| formula | symmetry | system | theory | remark | result |
|---|---|---|---|---|---|
| gaseous Si(vinyl)4 | - | name: tetravinylsilane | G0W0@ωB97X-D3(BJ)//ωB97X-D3(BJ) | not checked against measurements | binding energy of occupied level 11 (counted from the highest, with levels of like energy grouped) 23.9 eV; binding energy of occupied level 12 (counted from the highest, with levels of like energy grouped) 24.4 eV |
| (0001)-oriented wurtzite AlN between shorted (111)-oriented platinum electrodes | - | 8 cation planes thick, fcc Pt strained to fit the film, abrupt single-domain model, with 1 N removed and 1 O added for each outermost cation at its top interface, polarized toward the top interface | r2SCAN+rVV10 | not checked against measurements | mean out-of-plane polar cation-anion offset in the bulk 0.59 Å |
| gaseous NiMe | - | name: methylnickel | binary-encounter-Bethe (BEB) theory on G0W0 levels//ωB97X-D3(BJ) | not checked against measurements | total electron-impact ionization cross section at 8 eV 0.0204 Å²; total electron-impact ionization cross section at 10 eV 0.261 Å²; total electron-impact ionization cross section at 12 eV 0.745 Å²; total electron-impact ionization cross section at 15 eV 1.66 Å²; total electron-impact ionization cross section at 20 eV 3.18 Å²; total electron-impact ionization cross section at 30 eV 5.28 Å² |
| 3C-SiC | F-43m | Rh on Si's site, net spin 0 μB at charge +1 and 1 μB at charge 0 | HISS | the carrier changes its orbital on the way; from an extrapolated curve; such barriers missed their lab check, and real ones can be far lower | classical capture barrier from the configuration-coordinate curves (electron capture at charge +1) 0.18 eV |
| gaseous VCl3(NHtBu) | - | name: (tert-butylamido)trichlorovanadium | binary-encounter-Bethe (BEB) theory on Hartree-Fock orbitals with an ωB97M-V threshold | not checked against measurements; its ionization threshold is unsure | total electron-impact ionization cross section at 70 eV 23.4 Å²; total electron-impact ionization cross section at 100 eV 22.9 Å²; total electron-impact ionization cross section at 200 eV 18.4 Å²; total electron-impact ionization cross section at 500 eV 10.9 Å²; total electron-impact ionization cross section at 1000 eV 6.61 Å² |
| hexagonal palladium silicide | P-62m | Hf diffusion by exchange with a vacancy, substituting for Pd, as a complex with a vacant Pd site | optB86b-vdW on r2SCAN geometries | not checked against measurements; the whole cell distorts, so it may depend on the cell's size | solute-vacancy binding energy (positive if they attract) 0.17 eV |
| reaction CH3OH* → CH3* + OH* on Ir(111) precovered with 1.9 hfac per nm² | - | 1.61 nm² cell, hfac: hexafluoroacetylacetonate | harmonic transition-state theory on rev-vdW-DF2 | this method missed its lab check on clean surfaces' barriers; the layer rearranges into a higher form than its reference, and a lower one may exist | log10 of the backward rate constant in s⁻¹ (300 °C, per site at unit coverages) -3.4 |
| amorphous InGaZnO4 generated with a cooling rate of 3 K/ps | - | O atom (bonded to 1 In, 1 Ga and 1 Zn; 3.00 Å from the defect) at an O vacancy holding one H (charge -1; as H on metal; the missing O was bonded to 1 In, 1 Ga and 2 Zn; nearest metals Zn at 1.3 Å, Ga at 1.9 Å, Zn at 1.9 Å, In at 2.6 Å and Ga at 3.2 Å) | HSE06 on r2SCAN geometries | such values missed their lab check; a learned potential made the glass; it may ionize in a larger cell; metals trap two of the electrons, and in HSE06 such forms are almost never as stable as charge +1 | quadrupole coupling C_Q of ¹⁷O 3.89 MHz |
| orthorhombic dinickel silicide | Pnma | bound S–vacancy pair, with the vacancy on the Ni site,, most stable inequivalent Ni site, 8 Ni neighbours around S, a single Si moved off its own site onto an Ni site, including the vacancy formation energy, S supplied by H2S with H2 as by-product, Ni removed to elemental Ni | DFT-r2SCAN | not checked against measurements | solution energy (without zero-point energy) 3.44 eV; solution energy (with zero-point energy) 3.36 eV |
| ZnO(10-10) (wurtzite), fluorinated, 11.9 F per square nanometre | - | Mo atom (bonded to 2 O and 2 Cl, and to O and F of the surface) of intact adsorbed MoO2Cl2, θ = 0.75 nm⁻² | r2SCAN on r2SCAN+rVV10 geometries | the surface is metastable, as it has a lower form; partly dissociated, with a bond stretched by over 18%; at best metastable, as a reacted form is lower; a bond of the surface opens; less sure, as electrons probably drifted into a level that the hole pulls down | Bader charge of Mo (with the core hole, counting its charge) 2.33 e; adsorbate's gain of Bader electrons with the core hole (which overstates the charge transfer) 0.58 |
| gas-phase ion-pair formation e⁻ + CuCp(N2) → Cu(N2)⁺ + Cp⁻ + e⁻ | - | - | CCSD(T)//ωB97X-D3(BJ) | not checked against measurements; some of this molecule's thresholds have a large triples correction | thermochemical threshold energy at 0 K 8.68 eV |
| hexagonal Al1 C1 Ti2 | P63/mmc | Be diffusion by exchange with a vacancy, substituting for Al, as a complex with a vacant Al site | RPBE on r2SCAN geometries | the same calculation in r2SCAN missed its lab check | activation energy of diffusion at a fixed vacancy concentration 0.78 eV |
| amorphous SiO2 with 4.1 OH/nm² | - | reaction O-H* + O-VO(OiPr)2* → (O)2VO(OiPr)* + iPrOH (later ligand exchange; following O-H* + VO(OiPr)3 → O-VO(OiPr)2* + iPrOH; the grafted V is bonded to one O of the surface), lateral cell area of 1.45 nm² | RPBE//r2SCAN+rVV10 | r2SCAN+rVV10 missed its lab check on barriers; one patch of a glass that a learned potential made | activation barrier 0.95 eV; reverse barrier (from the adsorbed products) 0.18 eV; overall barrier (largest rise from any state to a later one, desorption included) 0.95 eV |
| CCHCHC* dissociation into CHCHC* and C* on Si-terminated h-MoSi2(10-11) | - | - | optB88-vdW//rev-vdW-DF2 | not checked against measurements | reaction energy (each species adsorbed separately) -0.12 eV |
| amorphous In-Ga oxide (In:Ga = 1:5) | - | O atom (bonded to 1 In and 2 Ga; 3.99 Å from the defect) at an O vacancy holding two H (charge +2; as one H on metal and a hydroxyl; the missing O was bonded to 1 In and 2 Ga; nearest metals Ga at 1.8 Å, Ga at 1.9 Å, In at 2.5 Å, Ga at 3.2 Å and Ga at 3.6 Å) | DFT-r2SCAN | not checked against measurements; a learned potential made the glass; without the cell's charged background, about 0.2 eV higher per unit of positive charge; with the core hole its sign may differ | initial-state O 1s binding-energy shift (relative to its element's mean in the defect-free film) -0.18 eV; initial-state O 1s binding-energy shift (relative to the same atom without the defect) 0.05 eV |
| aqueous conversion of [Fe(C9H6NO)(H2O)4]²⁺ (octahedral, sextet, ligand bound by 1 phenolic O and 1 ring N) to [Fe(C9H6NO)(H2O)3]²⁺ (trigonal bipyramidal, sextet, ligand bound by 1 phenolic O and 1 ring N) | - | balanced by liquid water; ligand, in any protonation state: 8-hydroxyquinolinate | ωB97M-V/SMD//B3LYP-D4 with no outer waters | not checked against measurements; a ligand is largely a radical, so the oxidation state is only formal | standard Gibbs energy change at 25 °C 11.8 kJ/mol |
| HCHO adsorbed on Mo(110) precovered with 2.3 acac per nm² | - | 1.75 nm² cell, acac: acetylacetonate | r2SCAN+rVV10//rev-vdW-DF2 | the same calculation in rev-vdW-DF2 missed its lab check on clean surfaces; the layer has a lower arrangement that the search missed; the clean surface's cell may differ in width | change in adsorption energy from the clean surface (positive if weaker) 0.21 eV |
| dissociation of SiH3CH3* into CH3* and SiH3* on the Si-terminated NiSi2(111) slab precovered by PF3 at 1.7 per nm² | - | lateral cell area: 1.15 nm² | RPBE//rev-vdW-DF2 | - | energy of the transition state relative to the gas-phase reactant 2.02 eV |
| H-Si(111) surface with each top Si atom singly terminated | - | etch step (*Si)3SiI + HI(g) → (*Si)2SiI2 + *SiH (HI breaking the Si-Si back bond), 1.15 nm² slab model | transition-state theory on r2SCAN+rVV10 | this method missed its lab check on barriers | log10 of the rate of crossing the barrier in s⁻¹ (from the gas at 1 Torr, per free site, 25 °C) -30.2; log10 of the rate of crossing the barrier in s⁻¹ (from the gas at 1 Torr, per free site, 250 °C) -16.0; log10 of the rate of crossing the barrier in s⁻¹ (from the gas at 1 Torr, per free site, 600 °C) -8.4; log10 of the rate constant of crossing the barrier in s⁻¹ (from the adsorbed state, 25 °C) -23.4; log10 of the rate constant of crossing the barrier in s⁻¹ (from the adsorbed state, 250 °C) -8.0 |
| amorphous In-Zn oxide (In:Zn = 1:1) | - | O atom (bonded to 2 In and 2 Zn; 3.15 Å from the defect) at an O vacancy (charge 0; the missing O was bonded to 1 In and 3 Zn; nearest metals In at 1.9 Å, Zn at 2.0 Å, Zn at 2.3 Å, Zn at 2.4 Å and In at 2.9 Å) | DFT-r2SCAN | such values missed their lab check; a learned potential made the glass; it may ionize in a larger cell; the sign means little, as η is near 1 | quadrupole coupling C_Q of ¹⁷O -1.65 MHz; field-gradient asymmetry η 0.92 |
| nitrided SiO2 on the polar faces of 4H-SiC | - | C atom (bonded to 1 H at 1.11 Å and 3 Si at 1.84 to 1.88 Å; bonded to the added H; 1.1 Å into the 4H-SiC from the interface at the C face (000-1) of 4H-SiC) at interstitial H (charge -1; 2.1 Å into the 4H-SiC from the interface at the C face (000-1) of 4H-SiC) in a stack | DFT-HSE06 | one small model of the interface | intrinsic-atomic-orbital (IAO) charge of C (ground state) -1.07 e |
| CaMgSi2O6 in the amorphous state | - | reaction Ca-O + H2 → Ca-H + H-O of one molecule with one Ca-O bond, at one 2.24 Å bond picked for a low transition state, with the attacked Ca bonded to 5 O, and the leaving O to 1 Si, 1 Mg and 1 Ca at angles of 99° and 107° to the bond | r2SCAN on r2SCAN+rVV10 geometries | not checked against measurements; a learned potential made the glass; other bonds change too; the search is unsure in glasses with a metal | energy of the molecule beside the bond before it reacts (relative to the free gas and the empty glass) 0.13 eV |
| short-circuited metal-ferroelectric-metal capacitor of P4mm BaTiO3(001) with LaO-terminated LaNiO3(001) as the metal | - | 17 cation layers, TiO2-terminated, cubic perovskite LaNiO3 strained to match the film, abrupt interfaces, single domain | PBEsol in Quantum ESPRESSO on r2SCAN+rVV10 geometries | not checked against measurements; carriers spilled into the film in r2SCAN+rVV10, so barriers and fields reflect a pinned band edge, not the interface | out-of-plane electric field in the film (negative if it opposes the polarization) -2.7 MV/cm |
| Ge at the coincidence interface of Ru(0001) with β-Si3N4(0001) | - | 1 solute per 1.58 nm², 25:3 surface unit cell match, twist angle 30°, Si3N4 strain 2.6% and 2.6% | RPBE | the same calculation in r2SCAN missed its lab check; an idealized interface, with no sites tried inside the Si3N4; the fracture surfaces are metastable | Rice-Wang change in the work of separation per solute atom (negative if embrittling) (solute on the Ru fracture surface) -0.45 eV |
| gaseous VO(OMe)3 | - | name: trimethoxooxovanadium | G0W0@ωB97X-D3(BJ)//ωB97X-D3(BJ) | not checked against measurements | binding energy of occupied level 13 (counted from the highest, with levels of like energy grouped) 30.4 eV |
| interstitial Ta in amorphous W64B20N16 | - | optimized from starting points in the largest free-volume pockets, avg. over sites | DFT-r2SCAN | not checked against measurements; a learned potential made the glass | solution energy (against bulk Ta) 0.37 eV |
| the aqueous cleavage of the Si-Ge bond of SiH2(GeH3)-GeH3 (a cluster model of SiGe) by water | - | 4 further explicit waters, in pure water, direct path with no adduct | ωB97M-V/SMD//B3LYP-D4 | this method missed its lab check; ωB97M-V's barriers for Ge and SiGe are far above those from measured etch rates | Gibbs energy barrier at 25 °C (largest rise from the reactants or any minimum reached first) 119.2 kJ/mol; log10 of the Eyring rate per bond in s⁻¹ (25 °C, in pure water) -8.1 |
| orthorhombic Pca2₁ Hf0.5Zr0.5O2 | - | epitaxial constraint: polar phase (101), biaxial strain +1%, orientation of lowest energy for this phase, 1 SQS, Hf16Zr16O64 | DFT-PBEsol | not checked against measurements | shortest edge of the pseudocubic cell 5.046 Å; middle edge of the pseudocubic cell 5.085 Å; longest edge of the pseudocubic cell 5.263 Å |
| gaseous Nb(NtBu)F3 | - | name: (tert-butylimido)trifluoroniobium | G0W0@ωB97X-D3(BJ)//ωB97X-D3(BJ) | not checked against measurements | binding energy of occupied level 1 (counted from the highest, with levels of like energy grouped) 10.3 eV; binding energy of occupied level 2 (counted from the highest, with levels of like energy grouped) 12.7 eV; binding energy of occupied level 3 (counted from the highest, with levels of like energy grouped) 13.0 eV; binding energy of occupied level 4 (counted from the highest, with levels of like energy grouped) 13.5 eV; binding energy of occupied level 5 (counted from the highest, with levels of like energy grouped) 14.3 eV; binding energy of occupied level 6 (counted from the highest, with levels of like energy grouped) 14.7 eV |
| amorphous In-Ga-Zn oxide (In:Ga:Zn = 3:2:1) | - | O atom (bonded to 1 In, 1 Ga and 1 Zn; 2.92 Å from the defect) at interstitial H (charge +1; as a hydroxyl; nearest metals In at 2.6 Å, In at 2.7 Å, In at 2.7 Å, Ga at 2.8 Å and In at 3.0 Å) | DFT-r2SCAN | not checked against measurements; a learned potential made the glass; without the cell's charged background, about 0.2 eV higher per unit of positive charge; with the core hole its sign may differ | initial-state O 1s binding-energy shift (relative to its element's mean in the defect-free film) -0.41 eV; initial-state O 1s binding-energy shift (relative to the same atom without the defect) 0.14 eV |
| HZO | Pc | complex formed by a substitutional Si impurity at the Hf site and the O self-interstitial (Si_Hf–O_i), polar orthorhombic phase, Hf and Zr in alternate (001) planes, charge -1, spin 1/2, about C1 symmetry, nucleus: O with 1 O at 1.98 Å, 1 Hf at 2.04 Å and 2 Zr at 2.16 to 2.20 Å, 1.98 Å from the atom with the most spin | DFT-HSE06 | this charge is never the stable one | isotropic ¹⁷O hyperfine coupling a -64.0 MHz; axial ¹⁷O hyperfine coupling b (A∥ = a + 2b) -76.9 MHz; quadrupole coupling eQVzz/h of ¹⁷O -6.53 MHz; field-gradient asymmetry η 0.26; net spin on the atom (in its Voronoi cell) 0.466 electrons; net s spin on the atom (in its PAW sphere) 0.011 electrons |
| polar orthorhombic (Pca21) Hf0.25Zr0.75O2 with Sr on 6.25% of the cation sites and compensating vacancies on 3.12% of the O sites | - | stress-free, one quasi-random Zr23Hf7Sr2O62 cell, lowest unconstrained path found for polarization reversal in 32 formula units | DFT (LDA) | not checked against measurements | switching barrier 23.5 meV per formula unit |